* α-cristobalite SiO2(101) with 4.9 single silanols per nm², then modified (added HCl: 3.7 per nm²), recoil ejection of HCl from the surface, kick along the outward normal to the group HCl as a whole, which has no covalent bonds to the surface and whose Cl is outermost, 1.63 nm² cell at 0 K: r²SCAN molecular dynamics (remark: not checked against measurements) estimated asymptotic outward kinetic energy of HCl for an initial recoil energy of 0.7592 eV 0.04 eV, estimated asymptotic outward kinetic energy of HCl for an initial recoil energy of 0.8262 eV 0.13 eV, estimated asymptotic outward kinetic energy of HCl for an initial recoil energy of 1.377 eV 0.72 eV